Calculated properties

A (100) slab of O$_{3}$RuTi [P2$_{1}$/m] (10.4-Å-thick slab) was studied in HSE06, where its E$_{vac}$ − E$_{CBM}$ equals 5.5 eV.
A sheet of ZrTiSnS6 was studied in LDA (remark: doubtful), where its E$_{vac}$ − E$_{CBM}$ equals 6.2 eV.
A film with its surfaces parallel to the (100) planes of Al$_{2}$CaTe$_{4}$ (thickness ≈ 12 Å, indices referred to the ordered cell, Se substituted for the outermost Te) was studied in r2SCAN, where its E$_{vac}$ − E$_{CBM}$ equals 3.7 eV.
A (11$\bar{2}$0) slab of CaGeO$_{3}$ [R$\bar{3}$] (5.2-Å-thick slab) was studied in PBEsol, where its E$_{vac}$ − E$_{CBM}$ equals 3.0 eV.
Within PBEsol, a (010) slab of Cs$_{2}$S$_{4}$SrZn$_{2}$ [C2/m] (6.1-Å-thick slab) is found to have an E$_{vac}$ − E$_{CBM}$ of 2.6 eV.
A (101) slab of Ag$_{2}$BeI$_{4}$ [I$\bar{4}$2m] (16.7-Å-thick slab) was studied in LDA, where its E$_{vac}$ − E$_{CBM}$ equals 3.8 eV.
Within HSE06, a (100) slab of Se$_{4}$Sr$_{5}$Te [I4/m] (14.9-Å-thick slab) is found to have an E$_{vac}$ − E$_{CBM}$ of 2.1 eV.
A (010) slab of Ga$_{4}$P$_{3}$Sb [Cm] (4.0-Å-thick slab) was studied in PBEsol, where its E$_{vac}$ − E$_{CBM}$ equals 3.8 eV.
Within LDA, the (11-20) surface of MgPbSnSe3 [P3m1] (6.2 Å film) is found to have an E$_{vac}$ − E$_{CBM}$ of 4.4 eV.
Within LDA, a (11$\bar{2}$0) slab of wurtzite CdO (9.1-Å-thick slab) is found to have an E$_{vac}$ − E$_{CBM}$ of 5.7 eV.
The (100) surface of CsAgCl2 [P4/nmm] (7.4 Å film) was studied in PBEsol, where its E$_{vac}$ − E$_{CBM}$ equals 2.9 eV.
A (001) slab of LiO$_{2}$ [Pbca] (3.7-Å-thick slab) was studied in PBEsol, where its E$_{vac}$ − E$_{CBM}$ equals 5.3 eV.
Within HSE06, a (11$\bar{2}$0) slab of AsIn$_{4}$N$_{3}$ [P3m1] (3.7-Å-thick slab) is found to have an E$_{vac}$ − E$_{CBM}$ of 3.6 eV.
A (100) slab of NbO$_{5}$V [P4/nmm] (13.5-Å-thick slab) was studied in PBEsol+U, where its E$_{vac}$ − E$_{CBM}$ equals 5.4 eV.
Within r2SCAN+D3(BJ), an atomically thin sheet of PtS$_{6}$SnTi [R3] (1L nanosheet) (remark: doubtful) is found to have an E$_{vac}$ − E$_{CBM}$ of 5.7 eV.
A (100) slab of Al$_{3}$AsSb$_{2}$ [I$\bar{4}$m2] (10.6-Å-thick slab) was studied in TASK, where its E$_{vac}$ − E$_{CBM}$ equals 4.0 eV.
An atomically thin sheet of GaHgITe was studied in PBEsol (remark: doubtful), where its E$_{vac}$ − E$_{CBM}$ equals 3.9 eV.
Within HSE06, a (11$\bar{2}$0) slab of Cl$_{6}$LiRbSn [P312] (13.0-Å-thick slab) is found to have an E$_{vac}$ − E$_{CBM}$ of 4.5 eV.
A film with its surfaces parallel to the (010) planes of Ga$_{2}$HgSe$_{2}$ (t$_{film}$ ≈ 9 Å, surface ∥ parent {11-20}_hex, Te replacing the outermost Se) was studied in r2SCAN, where its E$_{vac}$ − E$_{CBM}$ equals 4.1 eV.
An atomically thin sheet of At$_{2}$Pb [R$\bar{3}$m] (number of layers: 3) was studied in LDA, where its E$_{vac}$ − E$_{CBM}$ equals 4.3 eV.
An atomically thin sheet of MoSSe$_{3}$W [P2$_{1}$/m] (1L nanosheet) was studied in r2SCAN+D3(BJ) (remark: doubtful), where its E$_{vac}$ − E$_{CBM}$ equals 4.0 eV.
Within MS0, the (11-20) surface of KTlAu2Te2 [P-3m1] (7.0 Å film) is found to have an E$_{vac}$ − E$_{CBM}$ of 3.5 eV.
Within HSE06, a (010) slab of Ba$_{2}$Cu$_{2}$S$_{5}$Th [C2/m] (6.1-Å-thick slab) is found to have an E$_{vac}$ − E$_{CBM}$ of 2.9 eV.
Within PBEsol, a (001) slab of F$_{5}$KZr [Immm] (13.7-Å-thick slab) is found to have an E$_{vac}$ − E$_{CBM}$ of 3.4 eV.